Rh(CH2CHCH2)2* → Rh(CH2CHCH2)* + CH2CHCH2* on Rh(100) was studied in harmonic transition-state theory on RPBE//rev-vdW-DF2, where its log10 of the forward rate constant in s⁻¹ (200 °C) equals 10.3, its log10 of the forward rate constant in s⁻¹ (300 °C) equals 10.8, its log10 of the forward rate constant in s⁻¹ (400 °C) equals 11.1 and its log10 of the backward rate constant in s⁻¹ (300 °C, per site at unit coverages) equals 9.1.
Within harmonic transition-state theory on rev-vdW-DF2, the reaction Si2H6* → 2 SiH3* on Si-terminated Mo3Si(110) precovered with 3.0 CO per nm² (1.35 nm² cell) (remark: this method missed its lab check on clean surfaces' barriers; an adsorbate has partly split) is found to have a log10 of the forward rate constant in s⁻¹ (200 °C) of 11.2, a log10 of the forward rate constant in s⁻¹ (300 °C) of 11.4 and a log10 of the forward rate constant in s⁻¹ (400 °C) of 11.6.
the reaction CH3C(CH2)CH2* → tmm* + H* on Al/Cu-terminated η2-CuAl(001) (axes b < c < a) (tmm: trimethylenemethane) was studied in harmonic transition-state theory on r²SCAN+rVV10//rev-vdW-DF2 (remark: the same calculation in rev-vdW-DF2 missed its lab check on barriers; the barrier may be too low, as DFT didn't follow the whole path), where its log10 of the forward rate constant in s⁻¹ (200 °C) equals 3.8, its log10 of the forward rate constant in s⁻¹ (300 °C) equals 5.3, its log10 of the forward rate constant in s⁻¹ (400 °C) equals 6.3 and its log10 of the backward rate constant in s⁻¹ (300 °C, per site at unit coverages) equals 3.3.
Within harmonic transition-state theory on rev-vdW-DF2, the reaction Ni(dmap)* → Ni(CH3N(CH3)CH2C(CH3)O)* + H* on Al-terminated NiAl(100) (dmap: 1-dimethylamino-2-propoxide) (remark: this method missed its lab check on barriers; the barrier may be too low, as DFT didn't follow the whole path) is found to have a log10 of the forward rate constant in s⁻¹ (200 °C) of 0.7, a log10 of the forward rate constant in s⁻¹ (300 °C) of 3.0, a log10 of the forward rate constant in s⁻¹ (400 °C) of 4.7 and a log10 of the backward rate constant in s⁻¹ (300 °C, per site at unit coverages) of 3.6.
the reaction Ir(hfac)(CO)2* → Ir(CF3C(O)CC(CF3)O)(CO)2* + H* on Ir(111) precovered with 7.4 Si per nm² (1.61 nm² cell, hfac: hexafluoroacetylacetonate) was studied in harmonic transition-state theory on rev-vdW-DF2 (remark: this method missed its lab check on clean surfaces' barriers; the surface itself rearranges; may be too fast, as any rise to the separated fragments isn't counted), where its log10 of the forward rate constant in s⁻¹ (200 °C) equals -5.3, its log10 of the forward rate constant in s⁻¹ (300 °C) equals -1.9, its log10 of the forward rate constant in s⁻¹ (400 °C) equals 0.5 and its log10 of the reaction probability per collision from the gas (300 °C) equals 0.0.
Within harmonic transition-state theory on r²SCAN+rVV10//rev-vdW-DF2, the dissociative step CoCl → Co + Cl with all species adsorbed on Co/Si-terminated CoSi2(110) (remark: the same calculation in rev-vdW-DF2 missed its lab check on barriers) is found to have a log10 of the forward rate constant in s⁻¹ (200 °C) of 11.1, a log10 of the forward rate constant in s⁻¹ (300 °C) of 11.3, a log10 of the forward rate constant in s⁻¹ (400 °C) of 11.4 and a log10 of the backward rate constant in s⁻¹ (300 °C, per site at unit coverages) of 7.2.
Within harmonic transition-state theory on optB88-vdW//rev-vdW-DF2, the reaction MoH2Cp2* → MoHCp2* + H* on Mo(110) precovered with 10.3 CO per nm² (1.75 nm² cell) (remark: the same calculation in rev-vdW-DF2 missed its lab check on clean surfaces' barriers; an adsorbate's ring lies on the surface, and has nearly left its metal; an adsorbed state may be short-lived; may be too fast, as any rise to the separated fragments isn't counted) is found to have a log10 of the forward rate constant in s⁻¹ (200 °C) of 4.4, a log10 of the forward rate constant in s⁻¹ (300 °C) of 5.8 and a log10 of the forward rate constant in s⁻¹ (400 °C) of 6.8.
Within harmonic transition-state theory on RPBE//rev-vdW-DF2, the reaction Cu(hfac)2* → Cu(hfac)* + hfac* on Al-terminated θ-CuAl2(001) precovered with 10.9 H per nm² (1.83 nm² cell, hfac: hexafluoroacetylacetonate) (remark: the surface itself rearranges; the layer rearranges into a higher form than its reference, and a lower one may exist; it may split as it lands; the saddle has no imaginary mode on a rigid slab; may be too fast, as any rise to the separated fragments isn't counted) is found to have a log10 of the forward rate constant in s⁻¹ (200 °C) of 11.8, a log10 of the forward rate constant in s⁻¹ (300 °C) of 11.9 and a log10 of the forward rate constant in s⁻¹ (400 °C) of 12.0.
Within harmonic transition-state theory on RPBE//rev-vdW-DF2, CH3CH(CH3)OH* → CH3CH(CH3)O* + H* on Ru(0001) precovered with 0.6 cymene nm⁻² (1.59 nm² cell, cymene: p-cymene) (remark: may be too fast, as any rise to the separated fragments isn't counted; the reactant is unbound in this method, so this means little) is found to have a log10 of the forward rate constant in s⁻¹ (200 °C) of 6.6, a log10 of the forward rate constant in s⁻¹ (300 °C) of 7.7 and a log10 of the forward rate constant in s⁻¹ (400 °C) of 8.5.
the reaction Hf(CH3O)(MeCp)2(CH3)* + H* → Hf(CH3O)(MeCp)2* + CH4* on Hf/N-terminated HfN(100) was studied in harmonic transition-state theory on r²SCAN+rVV10//rev-vdW-DF2 (remark: the same calculation in rev-vdW-DF2 missed its lab check on barriers; the barrier may be far too high, as the path may not begin at the reactant's lowest pose), where its log10 of the forward rate constant in s⁻¹ (200 °C, per site at unit coverages) equals -15.2, its log10 of the forward rate constant in s⁻¹ (300 °C, per site at unit coverages) equals -10.5, its log10 of the forward rate constant in s⁻¹ (400 °C, per site at unit coverages) equals -7.3 and its log10 of the backward rate constant in s⁻¹ (300 °C, per site at unit coverages) equals -7.8.
the reaction TiCpCl3* → TiCpCl2* + Cl* on Si-terminated C54-TiSi2(111) precovered with 17.6 Ti per nm² (1.36 nm² cell) was studied in harmonic transition-state theory on r²SCAN+rVV10//rev-vdW-DF2 (remark: the same calculation in rev-vdW-DF2 missed its lab check on clean surfaces' barriers; the program warned about an electronic state; an adsorbed state may be short-lived; it may split as it lands; may be too fast, as any rise to the separated fragments isn't counted), where its log10 of the forward rate constant in s⁻¹ (200 °C) equals 11.8, its log10 of the forward rate constant in s⁻¹ (300 °C) equals 12.0 and its log10 of the forward rate constant in s⁻¹ (400 °C) equals 12.1.
Within harmonic transition-state theory on RPBE//rev-vdW-DF2, CH3N(C)CHCH(O)N(CH3)CH3(ads) → CH3N(C)CHCH(O)N(CH2)CH3(ads) + H(ads) on the Co(0001) surface is found to have a log10 of the forward rate constant in s⁻¹ (200 °C) of 1.9, a log10 of the forward rate constant in s⁻¹ (300 °C) of 3.8, a log10 of the forward rate constant in s⁻¹ (400 °C) of 5.2 and a log10 of the backward rate constant in s⁻¹ (300 °C, per site at unit coverages) of 5.2.
dissociation of cyclic CH(SiH2)CHCHCHCH* into (Cp)* + SiH2* on Si-terminated Mo5Si3(110) was studied in harmonic transition-state theory on rev-vdW-DF2 (remark: this method missed its lab check on barriers), where its log10 of the forward rate constant in s⁻¹ (200 °C) equals 3.5, its log10 of the forward rate constant in s⁻¹ (300 °C) equals 5.3, its log10 of the forward rate constant in s⁻¹ (400 °C) equals 6.6 and its log10 of the backward rate constant in s⁻¹ (300 °C, per site at unit coverages) equals 8.7.
the elementary step COOH* → CO2* + H* at the Al/Ru-terminated (110) surface of RuAl was studied in harmonic transition-state theory on r²SCAN+rVV10//rev-vdW-DF2 (remark: the same calculation in rev-vdW-DF2 missed its lab check on barriers; the slab's lower magnetic state isn't used), where its log10 of the forward rate constant in s⁻¹ (200 °C) equals 4.3, its log10 of the forward rate constant in s⁻¹ (300 °C) equals 5.9, its log10 of the forward rate constant in s⁻¹ (400 °C) equals 7.0 and its log10 of the backward rate constant in s⁻¹ (300 °C, per site at unit coverages) equals 1.2.
cleavage of MoO2Cl2* into MoO2Cl* + Cl* on a tetragonal MoSi2(112) slab terminated by Si and pre-covered by 6.5 CH3 per nm² (1.24 nm² cell) was studied in harmonic transition-state theory on r²SCAN+rVV10//rev-vdW-DF2 (remark: the same calculation in rev-vdW-DF2 missed its lab check on clean surfaces' barriers; the surface itself rearranges; the layer rearranges into a higher form than its reference, and a lower one may exist; it may split as it lands; the layer has a lower arrangement that the search missed; may include a further rebuilding of the surface; may be too fast, as any rise to the separated fragments isn't counted), where its log10 of the forward rate constant in s⁻¹ (200 °C) equals 10.6, its log10 of the forward rate constant in s⁻¹ (300 °C) equals 11.0 and its log10 of the forward rate constant in s⁻¹ (400 °C) equals 11.2.
the reaction CCC* → C2* + C* on Al-terminated D023-ZrAl3(110) was studied in harmonic transition-state theory on r²SCAN+rVV10//rev-vdW-DF2 (remark: the same calculation in rev-vdW-DF2 missed its lab check on barriers; the surface itself rearranges), where its log10 of the forward rate constant in s⁻¹ (200 °C) equals -11.9, its log10 of the forward rate constant in s⁻¹ (300 °C) equals -7.5, its log10 of the forward rate constant in s⁻¹ (400 °C) equals -4.4 and its log10 of the backward rate constant in s⁻¹ (300 °C, per site at unit coverages) equals 5.0.
Within harmonic transition-state theory on RPBE//rev-vdW-DF2, AlH(CH3)2* → Al(CH3)2* + H*, Al/Sc-terminated Al3Sc(111), 2.5 acac nm⁻² precoverage (2.03 nm² cell, acac: acetylacetonate) (remark: the layer rearranges into a higher form than its reference, and a lower one may exist) is found to have a log10 of the forward rate constant in s⁻¹ (200 °C) of 13.0, a log10 of the forward rate constant in s⁻¹ (300 °C) of 13.1, a log10 of the forward rate constant in s⁻¹ (400 °C) of 13.1, a log10 of the backward rate constant in s⁻¹ (300 °C, per site at unit coverages) of 8.0 and a log10 of the reaction probability per collision from the gas (300 °C, if the layer doesn't block it) of -0.3.
the surface reaction cyclo[CH(SiI)CHCHCHCH](ads) → Cp(ads) + SiI(ads) on Si-terminated HfSi(210) (b < c < a setting) was studied in harmonic transition-state theory on r²SCAN+rVV10//rev-vdW-DF2 (remark: the same calculation in rev-vdW-DF2 missed its lab check on barriers; the saddle has no imaginary mode on a rigid slab), where its log10 of the forward rate constant in s⁻¹ (200 °C) equals 6.2, its log10 of the forward rate constant in s⁻¹ (300 °C) equals 7.2, its log10 of the forward rate constant in s⁻¹ (400 °C) equals 7.9 and its log10 of the backward rate constant in s⁻¹ (300 °C, per site at unit coverages) equals 5.9.
Si2H6* → SiH3SiH2* + H* on a NiSi(111) slab (Ni/Si-terminated) with a preadsorbed Cp coverage of 1.9 nm⁻² (1.54 nm² cell) was studied in harmonic transition-state theory on optB88-vdW//rev-vdW-DF2 (remark: the same calculation in rev-vdW-DF2 missed its lab check on clean surfaces' barriers; getting through the layer probably has a higher barrier), where its log10 of the forward rate constant in s⁻¹ (200 °C) equals 9.6, its log10 of the forward rate constant in s⁻¹ (300 °C) equals 9.8, its log10 of the forward rate constant in s⁻¹ (400 °C) equals 10.0, its log10 of the backward rate constant in s⁻¹ (300 °C, per site at unit coverages) equals -0.8 and its log10 of the reaction probability per collision from the gas (300 °C, if the layer doesn't block it) equals -0.5.
Within harmonic transition-state theory on optB88-vdW//rev-vdW-DF2, NH3* + I* → NH2* + HI* on Ti5Si3(0001) (Si/Ti termination) (remark: the same calculation in rev-vdW-DF2 missed its lab check on barriers; the program warned about an electronic state; the saddle has no imaginary mode on a rigid slab; the barrier may be too low, as DFT didn't follow the whole path; a much lower path may exist) is found to have a log10 of the forward rate constant in s⁻¹ (200 °C, per site at unit coverages) of -11.3, a log10 of the forward rate constant in s⁻¹ (300 °C, per site at unit coverages) of -7.1, a log10 of the forward rate constant in s⁻¹ (400 °C, per site at unit coverages) of -4.2 and a log10 of the backward rate constant in s⁻¹ (300 °C, per site at unit coverages) of 6.9.
Within harmonic transition-state theory on RPBE//rev-vdW-DF2, SiH3N(CH3)2* → SiH2N(CH3)2* + H* over RuSi(110) in the CsCl structure type, Ru/Si-terminated, carrying 2.1 TMM/nm² (0.97 nm² cell, tmm: trimethylenemethane) (remark: an adsorbed state may be short-lived; it may split as it lands; may be too fast, as any rise to the separated fragments isn't counted) is found to have a log10 of the forward rate constant in s⁻¹ (200 °C) of 9.9, a log10 of the forward rate constant in s⁻¹ (300 °C) of 10.5 and a log10 of the forward rate constant in s⁻¹ (400 °C) of 11.0.